Computed values

At the rev-vdW-DF2 level, a single Ta adatom on monolayer 1T-SnS2 (including any reaction with the surface) (remark: the same calculation in r2SCAN+rVV10 missed its lab check; it reacts with the surface, and a lower structure may well be missing) shows an adatom binding energy Eb, free-atom reference (positive = bound) of 7.52 eV. At the r2SCAN+rVV10 level, one adsorbed Nb atom on the bare (110) surface of InP (surface reaction allowed) (remark: this method missed its lab check; may include a change of the surface itself; an atom lies within the surface; it reacts with the surface, and a lower structure may well be missing) shows an adatom binding energy Eb, free-atom reference (positive = bound) of 5.67 eV. At the r2SCAN+rVV10 level, a single Ti adatom on TiN(111), with a full layer of NH in the places of the next N (including any reaction with the surface) (remark: this method missed its lab check; it reacts with the surface, and a lower structure may well be missing; an idealized termination) shows an adatom binding energy Eb, free-atom reference (positive = bound) of 5.84 eV. According to HSE06+D3(BJ)//r2SCAN+rVV10, a single Al adatom on monolayer MoSe2 (unreacted with the surface) (remark: the same calculation in r2SCAN+rVV10 missed its lab check) has an adatom binding energy Eb, free-atom reference (positive = bound) of 1.66 eV. At the r2SCAN+rVV10 level, a single Mn adatom on bare MgO(100) (unreacted with the surface) (remark: this method missed its lab check) shows an adatom binding energy Eb, free-atom reference (positive = bound) of 0.98 eV. At the r2SCAN+rVV10 level, a single W adatom on bare rutile TiO2(110) (prior to any reaction with the substrate) (remark: this method missed its lab check; rests on an intact structure that is metastable against reacting with the surface; depends on the slab's thickness) shows an adatom binding energy Eb, free-atom reference (positive = bound) of 3.92 eV. According to DFT (PBEsol), a single niobium atom on the (111) face of iridium (prior to any reaction with the substrate) (remark: the same calculation in r2SCAN+rVV10 missed its lab check; the program warned about an electronic state) has an adatom binding energy Eb, free-atom reference (positive = bound) of 7.79 eV. At the HSE06+D3(BJ)//r2SCAN+rVV10 level, Fe adatom (single) on α-cristobalite SiO2(101), F density 4.9 nm⁻² (prior to any reaction with the substrate) (remark: the same calculation in r2SCAN+rVV10 missed its lab check) shows an adatom binding energy Eb, free-atom reference (positive = bound) of 0.22 eV.